DFT results

Compound; Symmetry; Functional; Result
AlBe2F7; R-3; r2SCAN; "shear modulus of elasticity 29 GPa; Young modulus 66 GPa"
Lu3Cu6ScIn2O12; C2/m; r2SCAN+U; Young modulus 106 GPa
vanadium disulfide; I-42d; r2SCAN; E_f -0.80 eV atom⁻¹
NaLi2Al3N12; Pmn21; r2SCAN+rVV10; calculated direct band gap 3.20 eV